Formula  Space group  Case  Method  Result  observed
Mg2Pt2Al3  C2/m  -  r2SCAN  N(EF) including spin-orbit coupling 0.24 per eV per atom; E_coh with spin-orbit coupling 4.32 eV atom⁻¹  -
ZnZrO3 (zinc zirconate)  R-3c, No. 167  -  r2SCAN  hole effective mass in the ab plane 1.5 m₀; hole effective mass along [001] 3.7 m₀  -
MgGa2SiAs4  I-42m  -  r2SCAN shifted to the HSE06 gap  calculated absorption onset relative to the band gap 0.12 eV; direct optical absorption onset E_onset at 10 μm⁻¹ 2.61 eV; direct-transition absorption coefficient α(589 nm) 4.5 per μm; limiting efficiency of a 0.5-micrometre-thick solar cell based on the direct absorption spectrum 27.0 %  -
Sc6Ni2Au  Immm, No. 71  -  r2SCAN  N(EF) including spin-orbit coupling 1.02 per eV per atom  -
C14H17FO4  P-1  -  r2SCAN+rVV10 shifted to the HSE06 gap  n(0) 1.67; electronic dielectric constant 2.80; real part of the complex refractive index at 589 nm 1.70; optical anisotropy Δn in the long-wavelength limit 0.213; refractive-index anisotropy at 589 nm 0.235; V-number 35  -
PtAgBi  F-43m  -  r2SCAN  Pt 5d electron count per atom (filled states) 9.2; occupied Pt 5d band centre relative to EF -3.03 eV; Ag 4d electron count per atom (filled states) 9.8; occupied Ag 4d band centre relative to EF -4.41 eV; Bi 6s electron count per atom (filled states) 1.9; occupied Bi 6s band centre relative to EF -11.06 eV  -
ZrRuP  Pnma  -  r2SCAN  imaginary part of the interband dielectric function at 3 eV 16; imaginary part of the interband dielectric function at 5 eV 12  -
V2AuGa  P4/mmm, No. 123  -  r2SCAN  absolute value of the nuclear quadrupole coupling constant of gallium 25.7 MHz; maximum gallium nuclear quadrupole resonance (NQR) frequency 12.9 MHz  -
Fe2NbSe3  P21/m  -  r2SCAN with spin–orbit coupling  spin-only magnetisation 0.47 T  -
Sc2Zn  Pnma, No. 62  -  r2SCAN  L* (CIELAB colour) 76; CIE a* 2; b* -1; CIELAB chroma 2  -
Ba2Se  P-3m1  -  r2SCAN+rVV10  reflectance dip wavelength 660 nm; reflectance at the dip 10 %  -
Ca8PdAu2  C2/m  -  r2SCAN  R(450 nm) 48 %; R(550 nm) 62 %; R(633 nm) 63 %; R(650 nm) 63 %  -
CuNiTe4  C2/m  -  r2SCAN  unscreened Drude plasma frequency ħω_p 4.82 eV; lowest principal unscreened plasma frequency 3.71 eV; energy of the lowest plasmon mode 17.57 eV; plasmonic quality factor −ε1/ε2 at 633 nm 0.91; solar absorptance of an opaque sample 29 %; luminous transmittance of a 10 nm thick film 28 %  -
Lu3O4Br  Cmcm, No. 63  -  r2SCAN  m*_DOS (electrons) 0.38 m₀; Nc at 300 K 5.8e+18 per cm³; CB1–CB2 separation 0.81 eV; effective mass of holes 3.2 m₀; mh* (DOS) 3.2 m₀; effective DOS Nv (T = 300 K) 1.4e+20 per cm³  -
Y4GeBi2Se  P2/m, No. 10  -  r2SCAN+rVV10  occupied Bi 6s band centre relative to EF -10.79 eV; Bi 6p electron count per atom (filled states) 3.8; occupied Bi 6p band centre relative to EF -2.20 eV; Se 4p electron count per atom (filled states) 4.7; occupied Se 4p band centre relative to EF -4.44 eV  -
Sr2CaGeO  P4/mmm, No. 123  -  r2SCAN  Ge 4s electron count per atom (filled states) 1.7; occupied Ge 4s band centre relative to EF -7.77 eV; Ge 4p electron count per atom (filled states) 4.4; occupied Ge 4p band centre relative to EF -1.59 eV; O 2p electron count per atom (filled states) 5.4; occupied O 2p band centre relative to EF -5.00 eV  -
KNbOBr2Cl2  C2, No. 5  -  r2SCAN+rVV10  effective mass of electrons 2.40 m₀  -
RbZnBe3F9  P-6c2, No. 188  -  r2SCAN with spin–orbit coupling  hole-band spin splitting 0.00 meV; spin splitting ΔCB 0.00 meV  -
HfNbAu  P4/nmm  -  r2SCAN  ratio of absorption cross-section to particle volume for a small sphere suspended in water at wavelengths of 400 to 700 nm 11 μm²/μm³; ratio of absorption cross-section to particle volume for a small sphere suspended in water at wavelengths of 700 to 1350 nm 5.9 μm²/μm³  -
CsV2SbO8  P21/c  -  r2SCAN  elastic stiffness constant C46 -1.2 GPa  -
Ca2MnAl2Si3O13  P21/m, No. 11  -  r2SCAN+U  net magnetization 0.15 T  -
Cs4CaCd3Cl12  Im-3m, No. 229  -  HSE06  calculated Eg (with SOC) 4.10 eV  -
La2MgRu2  C2/c, No. 15  -  r2SCAN  bulk modulus B0 62 GPa  -
Ba2PrRuO6  C2/m  -  r2SCAN  absolute value of the nuclear quadrupole coupling constant of ruthenium 3.51 MHz; maximum ruthenium nuclear quadrupole resonance (NQR) frequency 1.05 MHz  -
H2SeO3  P212121, No. 19  -  r2SCAN+rVV10  energy above the convex hull 0.0 meV atom⁻¹; E_coh 3.57 eV atom⁻¹; mass per unit volume 3.27 g/cm3  density 3 g/cm³ (288 K)
HfZrFe10  Pmmm  -  r2SCAN  magnetic moment at the Hf site -0.51 Bohr magnetons; magnetic moment at the Zr site -0.62 Bohr magnetons  -
CuHPO3·2H2O  P212121  -  r2SCAN  m*_DOS (electrons) 12 m₀; Nc at 300 K 9.8e+20 per cm³; separation between the lowest conduction band and the next one of the same spin 0.00 eV; effective mass of holes 9.4 m₀; mh* (DOS) 13 m₀; effective DOS Nv (T = 300 K) 1.2e+21 per cm³  -
Ti4Mo2Au3C3  C2/c  -  r2SCAN  average net Bader charge per Ti atom 1.60 e; average net Bader charge per Mo atom 1.03 e; average net Bader charge per Au atom -1.00 e; average net Bader charge per C atom -1.82 e  -
LiSr2RuO6  P21/c  -  r2SCAN  ħω_p 1.50 eV; RMS Fermi velocity 1.67 ×10⁵ m/s; λ × ρ0 40.0 ×10⁻¹⁶ Ω m²; smallest principal plasma frequency 1.46 eV; maximum plasma frequency 1.56 eV; product of bulk resistivity and mean free path (ρ0λ) along the optimal axis 37.6 ×10⁻¹⁶ Ω m²  -
BaAu3Sn  P4/nmm, No. 129  119Sn Mössbauer spectroscopy  r2SCAN  tin isomer shift referenced to SnO2 or CaSnO3 1.76 mm/s; Sn quadrupole splitting -0.40 mm/s; electric field gradient Vzz at Sn 4.86 ×10²¹ V/m²; asymmetry parameter of the electric field gradient at Sn 0.00  -
W2Mo5  R-3m  -  r2SCAN  5d-projected local density of states at the Fermi level per eV per tungsten atom 0.40; 4d-projected local density of states at the Fermi level per eV per molybdenum atom 0.45  -
Ba2RhIn  Cm, No. 8  -  r2SCAN+rVV10  heat of formation -0.38 eV atom⁻¹  -